Simulation summary

formula, space group, system, method, remark, theoretical band gap [eV], lab value
La₂Ir₅PtCd, Cm, at 5 GPa, r²SCAN, -, 0.00, -
GaAl4PAs4, R3m, -, DD-RSH-CAM, -, 2.11, -
Sr5N2SeS, Cm, -, GLLB-SC, -, 2.47, -
Ir, -, -3% isotropic strain within the (110) plane, MS2, -, 0.00, "unstrained Ir (fcc, Fm-3m): band gap 0 eV (a metal, no gap)"
Ir₂NiSn, P4/mmm, -, HISS, -, 0.00, -
Al₂In₂PAsSb₂, Amm2, -, MS1, -, 0.45, -
PdAgCuSe4, Imma, -, HSE, -, 0.00, -
Nb3Ag, Pm-3n, -, HSEsol, -, 0.00, "Nb3Ag (phase not stated): band gap 0 eV (a metal, no gap)"
MgGa₂Te₄, Ama2, -, AM05, -, 0.25, -
Al₄N₂PAs, R3m, +1.2% isotropic strain within the (112̄0) plane, r²SCAN, -, 0.00, -
V₄TaC₅, I4/m, -, HSE, -, 0.00, -
Sc₂H₂FBr₃, P3m1, -, BEEF-vdW, -, 2.94, -
PbAs₂O₂F₈, P1̄, -, DSH, -, 7.40, -
Ti₂PtSiGe, I4/m, -, HSE, -, 0.00, -
ZrGeSi₂O₈, Pm, -, DD-r2SCANH, -, 4.14, -
MnGe₄Se₅, I4, -, HISS, not the ground state, 1.29, -
Cu4Cd2SnSiS2Se6, Cm, +2% uniaxial strain along [001], HSE, -, 1.18, -
RbCrVCl6, P-31c, -, HSE, -, 1.68, -
VSnPtSe₆, Cm, ferromagnetic (001) sheets with alternating magnetization, HSE12, -, 0.00, -
Li₂PdSe₂, Cmc2₁, -, HSE, -, 1.09, -
LaYAl2O6, P4/mmm, -, GW (G₀W₀@HSE06), -, 5.07, -
Ga₆AlP₆As, R3m, at 3 GPa, EV93, -, 1.66, -
TiGe, Cmmm, -, GW (G₀W₀@PBEsol), -, 0.00, -
MoWC₂, P6̄m2, -, WC, -, 0.00, "band gap 0 eV (hexagonal, a metal, no gap)"